compound, space group, theory, me* [m0]
rhombohedral Ga1 In1 S1 Se1, R3m, DFT-LDA, 0.10
rhombohedral Al2 As1 In3 P4, R3m, PBEsol+D3(BJ), 0.35
cubic Ge4 Hf3 Pt4 Zr1, P-43m, GGA-PBEsol, 1.01
monoclinic In4 S1 Se2 Te1, Cm, r2SCAN+rVV10, 0.10